Simulation summary

formula; space group; experimental value; functional; result
PbZrO3; R-3; PbZrO3 (orthorhombic perovskite, Pbam): bulk modulus 154 GPa; r²SCAN+rVV10; "slope of Eg versus pressure -4.0 meV/GPa; calculated V(dE_g/dV) 0.10 eV; bulk modulus (K) 25.9 GPa"
monoclinic KPS4Sn; P21/c, no. 14; -; DFT-r2SCAN; "slope of Eg versus pressure -314 meV/GPa; calculated V(dE_g/dV) 2.99 eV; calculated slope of the minimum direct gap vs. ln(V/V0) 2.62 eV; bulk modulus (K) 9.5 GPa"
monoclinic CoO11P4; P21/c, no. 14; -; r²SCAN+U; "slope of Eg versus pressure -25.2 meV/GPa; calculated V(dE_g/dV) 1.02 eV; calculated slope of the minimum direct gap vs. ln(V/V0) 1.57 eV; logarithmic derivative of the magnetic moment with respect to volume -0.01; bulk modulus (K) 40.4 GPa"
monoclinic Ba2N3Nb; C2/c, no. 15; -; DFT-r2SCAN; "slope of Eg versus pressure -19.1 meV/GPa; calculated V(dE_g/dV) 1.27 eV; calculated slope of the minimum direct gap vs. ln(V/V0) 1.12 eV; bulk modulus (K) 66.3 GPa"
Ag2BeSiSe4; I-4; -; DFT-r2SCAN; "slope of Eg versus pressure 52.6 meV/GPa; calculated V(dE_g/dV) -3.25 eV; calculated slope of the minimum direct gap vs. ln(V/V0) -3.25 eV; bulk modulus (K) 61.8 GPa"
rhombohedral MoO6Y3; R-3, no. 148; -; r²SCAN+U; "slope of Eg versus pressure 5.6 meV/GPa; calculated V(dE_g/dV) -0.89 eV; calculated slope of the minimum direct gap vs. ln(V/V0) -1.00 eV; logarithmic derivative of the magnetic moment with respect to volume 0.12; bulk modulus (K) 159 GPa"
Sr2EuCu2NbO8; I4/mcm; -; DFT-r2SCAN; "slope of Eg versus pressure -1.4 meV/GPa; calculated V(dE_g/dV) 0.19 eV; calculated slope of the minimum direct gap vs. ln(V/V0) 0.17 eV; logarithmic derivative of the magnetic moment with respect to volume 0.15; bulk modulus (K) 139 GPa"
KMo2SbO8; P-1; -; DFT-r2SCAN; "slope of Eg versus pressure -34.1 meV/GPa; calculated V(dE_g/dV) 0.72 eV; calculated slope of the minimum direct gap vs. ln(V/V0) 0.80 eV; bulk modulus (K) 21.0 GPa"
orthorhombic Ba2GaInO5; Imma, no. 74; -; DFT-r2SCAN; "slope of Eg versus pressure 34.5 meV/GPa; calculated V(dE_g/dV) -3.79 eV; calculated slope of the minimum direct gap vs. ln(V/V0) -3.79 eV; bulk modulus (K) 110 GPa"
orthorhombic CrInMgS4; Imma, no. 74; -; DFT-r2SCAN; "slope of Eg versus pressure 3.6 meV/GPa; calculated V(dE_g/dV) -0.28 eV; calculated slope of the minimum direct gap vs. ln(V/V0) -1.15 eV; logarithmic derivative of the magnetic moment with respect to volume 0.37; bulk modulus (K) 78.4 GPa"
orthorhombic F2H5N; Pmna, no. 53; -; r²SCAN+rVV10; "slope of Eg versus pressure 84.0 meV/GPa; calculated V(dE_g/dV) -2.39 eV; calculated slope of the minimum direct gap vs. ln(V/V0) -2.91 eV; bulk modulus (K) 28.5 GPa"
orthorhombic La2S4Zn; Pnma, no. 62; -; r²SCAN+rVV10; "slope of Eg versus pressure -3.3 meV/GPa; calculated V(dE_g/dV) 0.20 eV; calculated slope of the minimum direct gap vs. ln(V/V0) -0.76 eV; bulk modulus (K) 59.1 GPa"
monoclinic C10H11N3O; Cc, no. 9; -; r²SCAN+rVV10; "slope of Eg versus pressure -151 meV/GPa; calculated V(dE_g/dV) 1.55 eV; calculated slope of the minimum direct gap vs. ln(V/V0) 1.55 eV; bulk modulus (K) 10.3 GPa"
C2H8Cl5Hg2N; P21/c; -; r²SCAN+rVV10; "slope of Eg versus pressure -135 meV/GPa; calculated V(dE_g/dV) 1.82 eV; calculated slope of the minimum direct gap vs. ln(V/V0) 1.61 eV; bulk modulus (K) 13.5 GPa"
orthorhombic Cs3S4Sb; Pnma, no. 62; -; r²SCAN+rVV10; "slope of Eg versus pressure 69.3 meV/GPa; calculated V(dE_g/dV) -1.20 eV; calculated slope of the minimum direct gap vs. ln(V/V0) -1.20 eV; bulk modulus (K) 17.3 GPa"
t-CPPD (Ca2P2O7·2H2O); -; -; DFT-r2SCAN; "slope of Eg versus pressure 74.8 meV/GPa; calculated V(dE_g/dV) -3.64 eV; calculated slope of the minimum direct gap vs. ln(V/V0) -4.45 eV; bulk modulus (K) 48.6 GPa"
NH4CuPO4·H2O; Pmn21; -; r²SCAN+rVV10; "slope of Eg versus pressure -8.5 meV/GPa; calculated V(dE_g/dV) 0.48 eV; calculated slope of the minimum direct gap vs. ln(V/V0) 0.45 eV; logarithmic derivative of the magnetic moment with respect to volume 0.00; bulk modulus (K) 56.0 GPa"
orthorhombic LaSe2; Pma2, no. 28; -; r²SCAN+rVV10; "slope of Eg versus pressure -51.6 meV/GPa; calculated V(dE_g/dV) 3.62 eV; calculated slope of the minimum direct gap vs. ln(V/V0) 3.10 eV; bulk modulus (K) 70.2 GPa"
monoclinic C12H11N3O5; P21, no. 4; -; r²SCAN+rVV10; "slope of Eg versus pressure -107 meV/GPa; calculated V(dE_g/dV) 1.49 eV; calculated slope of the minimum direct gap vs. ln(V/V0) 1.40 eV; bulk modulus (K) 14.0 GPa"
monoclinic Fe3O16P4V; Pm, no. 6; -; r²SCAN+U; "slope of Eg versus pressure -17.9 meV/GPa; calculated V(dE_g/dV) 1.11 eV; calculated slope of the minimum direct gap vs. ln(V/V0) 1.12 eV; logarithmic derivative of the magnetic moment with respect to volume 0.04; bulk modulus (K) 61.9 GPa"
BaB4S7; Pmn21; -; DFT-r2SCAN; "slope of Eg versus pressure -49.3 meV/GPa; calculated V(dE_g/dV) 3.43 eV; calculated slope of the minimum direct gap vs. ln(V/V0) 3.43 eV; bulk modulus (K) 69.5 GPa"
tetragonal F4Sn; I4/mmm, no. 139; -; r²SCAN+rVV10; "slope of Eg versus pressure 33.0 meV/GPa; calculated V(dE_g/dV) -1.50 eV; calculated slope of the minimum direct gap vs. ln(V/V0) -0.88 eV; bulk modulus (K) 45.4 GPa"
monoclinic K4P2S6·4H2O; P21/c, no. 14; -; DFT-r2SCAN; "slope of Eg versus pressure 20.5 meV/GPa; calculated V(dE_g/dV) -0.42 eV; calculated slope of the minimum direct gap vs. ln(V/V0) -0.57 eV; bulk modulus (K) 20.6 GPa"
monoclinic AcBrCrO4; C2/m, no. 12; -; DFT-r2SCAN; "slope of Eg versus pressure -9.4 meV/GPa; calculated V(dE_g/dV) 0.49 eV; calculated slope of the minimum direct gap vs. ln(V/V0) 0.69 eV; bulk modulus (K) 52.1 GPa"